Computed values

PbGe2 in Cm by TM -> N(E) within ~0.4 eV of E_F 0.127 states/eV per atom
MoWNbTa in No. 139, -1.5% biaxial strain in (001), no Poisson relaxation by r2SCAN meta-GGA -> lowest zone-centre optic mode frequency (negative when imaginary) 125.7 cm⁻¹
Ta2Pb3O8 in No. 166, in the Ba3Ta2O8 lattice by HSE06 hybrid DFT -> calculated minimum direct band gap 4.365 eV
L12 Pd3Fe by DFT-LDA (remark: doubtful) -> mean magnitude of the group velocity on the Fermi surface 2.452 10⁵ m/s
L10 IrV, shear strain of +3.6% between the [110] and [001] directions by DFT (PBEsol) -> calculated E_g 0.00 eV
Sn3MgPb2Se6 in No. 12 by DFT (PBEsol) -> average volume per atom 26.3 A^3/atom
AlIn2Sc3N6 in No. 38 by DFT (PBEsol) (remark: doubtful) -> electron effective mass 0.31 m0
AuYSe2 in No. 166 by WC -> ΔH_f -1.07 eV atom⁻¹
Ir2Sc3YMg4 in No. 38, -0.75% biaxial strain parallel to (010) by r2SCAN meta-GGA -> lattice constant a 4.461 Å, b 4.543 Å, ρ_calc 5.460 g cm⁻³, average nearest-neighbor distance ⟨d_NN⟩ 2.918 Å, shortest Sc–neighbor distance in the first coordination shell 2.724 Å, largest Sc–ligand distance in the first coordination shell 2.818 Å
BiMgRb in No. 129, -2.25% biaxial strain parallel to (110) by PET-OMat-S (machine-learned potential) -> strain energy 4.615 meV per atom, mean biaxial stress (tension positive) -0.938 GPa
Sc2ZrRu3Si3 in Amm2 by DFT (PBEsol) -> bulk resistivity at room temperature 43.7 μΩ-cm
Pb3S2Se in No. 71 by r2SCAN meta-GGA (remark: doubtful) -> m_h* (harmonic average over directions) 0.143 m0
GaAl3N2As2 in P3m1 by LDA+SOC -> calculated E_g 0.00 eV
ZnNb2Ti3 in No. 65 by DFT (PBEsol) -> N(E) within ~0.2 eV of E_F 1.290 states/eV per atom, polycrystalline shear modulus in the Voigt-Reuss-Hill approximation 38.21 GPa, aggregate Young's modulus Y (VRH) 104.6 GPa, directionally averaged bare plasma frequency 4.490 eV, directionally averaged resistivity–mean free path product 8.311 10⁻¹⁶ Ω m², Poisson's ratio (Voigt–Reuss–Hill average) 0.369
VTl3Se4 in No. 217 by mBJ -> calculated minimum direct band gap 1.801 eV
wurtzite InP in No. 186, uniaxial [1-100] strain of -0.75% by DFT (PBEsol) -> strain energy 0.387 meV per atom, axial stress under uniaxial loading (tensile positive) -0.660 GPa